Crystal  Symmetry  Functional  Remark  ScGa–ScAl mixing energy (Cmcm endmembers as reference) [meV per atom]
ordered ScAl0.5Ga0.5  No. 38  r²SCAN  doubtful: the cell and its end members may not have kept one structure  14.45